{"formula": "orthorhombic PbO (lead(II) oxide)", "sg": "Pmn2_1", "case": "two-dimensional structure, 1 monolayer", "xc": "vdW-DF2", "formation energy from the elements [eV atom⁻¹]": -1.24}
{"formula": "tetragonal TiVMnFe", "sg": "P4mm", "xc": "PET-OMat-S (machine-learned potential)", "formation energy from the elements [eV atom⁻¹]": -0.33}
{"formula": "rhombohedral ordered AlP0.6As0.4", "sg": "R3m", "xc": "PBEsol", "formation energy from the elements [eV atom⁻¹]": -0.51}
{"formula": "Sc2O3", "sg": "R-3", "observed": "Sc2O3 (C-type (bcc), Ia-3): formation enthalpy -1909 kJ/mol (298.15 K)", "xc": "PW91", "remark": "doubtful: it includes the strain energy of another functional's geometry", "formation energy from the elements [eV atom⁻¹]": -3.53}
{"formula": "monoclinic WP2 (tungsten diphosphide)", "sg": "C2/m", "xc": "PBEsol", "formation energy from the elements [eV atom⁻¹]": -0.48}
{"formula": "monoclinic ordered Hf0.5Zr0.5Cl4", "sg": "P2", "xc": "LDA", "remark": "doubtful: it includes the strain energy of another functional's geometry", "formation energy from the elements [eV atom⁻¹]": -2.03}
{"formula": "orthorhombic ordered PbTe0.5Se0.5", "sg": "Pmc2_1", "xc": "r2SCAN", "remark": "doubtful: it includes the strain energy of another functional's geometry", "formation energy from the elements [eV atom⁻¹]": -0.56}
{"formula": "NaLiAl2O4", "sg": "C2/m", "xc": "PBE", "remark": "doubtful: it includes the strain energy of another functional's geometry", "formation energy from the elements [eV atom⁻¹]": -2.60}